Calculated properties

With r²SCAN+rVV10, we obtain for Ba2(O2)F2 [C2/m] a bulk modulus of 71 GPa.
Calculations on LiCuSnO4 [C2/m] with r²SCAN yield a first-step weight loss due to O2 release of 3.2 %.
Calculations on the Ba-Ag-Al compound BaAg5Al7 [Imm2] with r²SCAN yield a theoretical density of 5.92 g/cm3, a decomposition energy (negative if stable) of 28 meV per atom, an atomisation energy per atom of 3.32 eV/atom and a DOS at the Fermi level of 0.24 per eV per atom.
With r²SCAN+rVV10, we obtain for the (111) surface of InSn16(BF4)7F28 [Cm] (remark: perhaps lowered by a distortion) a surface energy γ of 0.3 J/m².
Calculations on MgSi2B2O8 [P-1] with r²SCAN+rVV10 yield a cell volume per atom of 9 Å3/atom.
With r²SCAN+rVV10, we obtain for the tin silicide SnSi3 [P-4m2] a ΔH_f of 0.1 eV/atom.
Calculations on Cu2GeSe4Sr [Ama2] with HSE06 with spin-orbit coupling where it matters, averaged at 300 K, over all directions yield an avg. m_h* at the HSE06 level of 0.93 m0.
Calculations on the (101) face of K-Pb-Bi compound KPbBi [Imm2] with RPBE yield a surface energy γ of 0.1 J/m².
With r²SCAN, we obtain for AsGe2P3Zn2 [C2] a theoretical density of 4.49 g/cm3, a decomposition energy (negative if stable) of 3 meV per atom and an atomisation energy per atom of 3.23 eV/atom.
Calculations on the lithium barium telluride Li2BaTe2 [I4/mmm] with a fit to the RPA's screening (on r²SCAN's bands) yield a screening wave vector of 1.14 Å⁻¹.
Calculations on the barium terbium silver sulfide BaTbAgS3 [C2/m] with DD-r²SCANH (remark: 4f levels left out) yield a calculated energy gap of 2.2 eV.
Calculations on the Ta-W-Re compound TaWRe2 [Fm-3m] with r²SCAN yield a bulk modulus of 327 GPa.